Calculated properties

r2SCAN+rVV10 gives tetrakis(tert-butoxo)hafnium adsorbed on amorphous Al2O3 with 7.2 F per nm² (2.22 nm² cell) (remark: includes a rearrangement of the surface; one patch of a glass that a learned potential made; the slab has a lower form) a minimum interatomic distance between O of the adsorbed molecule and Al of the substrate surface of 1.77 Å, a minimum interatomic distance between Hf of the adsorbed molecule and F of the substrate surface of 2.18 Å, a maximum adsorption-induced Hf–O bond stretching in the molecule of 14 % and a Bader charge of the adsorbate of 0.03 e.